First-principles data

Compound & System & Theory & Ir–F separation for the bond that undergoes scission in the reaction [Å] & Mayer bond order of the Ir–F bond broken in the reaction & H–N separation for the bond that undergoes scission in the reaction [Å] & Mayer bond order of the H–N bond broken in the reaction & r(Ir–N) for the bond made in the reaction [Å] & Mayer bond order (MBO) of the Ir–N bond created during the reaction \\
\hline
pre-reaction complex of the gas-phase protolysis IrF6 + (CH3)2NNH2 → Ir(CH3N(CH3)NH)F5 + HF & spin multiplicity 4 & ωB97X-D3(BJ) & 1.94 & 0.64 & 1.02 & 0.92 & 3.53 & 0.00 \\